Calculated properties

Calculations on Zn₄SSe₂Te in R3m with vdW-DF-C09 (remark: doubtful: it includes the strain energy of another functional's geometry) yield a formation energy of -0.57 eV/atom.
With TM, we obtain for TaVW₆ in Cmmm (remark: doubtful: it includes the strain energy of another functional's geometry) a formation energy of -0.08 eV/atom.
With r2SCAN, we obtain for MnPt₂Ni₄ in C2/m a formation energy of -0.17 eV/atom.
With r2SCAN-L, we obtain for Sr₅Ca in P4/mmm a formation energy of 0.02 eV/atom.